First-principles data

| Formula | Case | Functional | Remark | Result |
|---|---|---|---|---|
| dimer-reconstructed Si(100)-(2×1) surface with each dimer atom capped by one H | etch step Cl(g) → Cl (on its neighbour Si), with none of the surface's bonds parted (the first reaction of Cl• near the Si-Si back bond of (*Si)2SiCl2; once the site has reacted with 1 HCl), surface unit cell of 1.18 nm² | r²SCAN+rVV10 | this method missed its lab check on barriers; a barrierless path may exist; a structure isn't fully relaxed; another bond may react more easily; its electronic state is in doubt; semilocal DFT tends to lower or remove radicals' barriers; the etchant has already bound at the start; the saddle may be that of another motion | reaction barrier with respect to the path's starting point 0.10 eV |
| α-cristobalite SiO2(101) with 4.9 single silanols per nm² | etch step (*O)3Si(OH) + HCOOH(g) → (*O)2Si(OCHO)(OH) + *OH (HCOOH breaking the Si-O back bond), 1.63 nm² cell | HSE06-D3(BJ)//r²SCAN+rVV10 with a CCSD(T) cluster correction | r2SCAN+rVV10 missed its lab check on barriers | energy barrier from the adsorbed reactants to the transition state 1.73 eV; ΔE‡ measured from the separated reactants 0.94 eV; back-reaction barrier 0.24 eV; overall reaction barrier, taken as the greatest climb from any state to one after it 1.73 eV |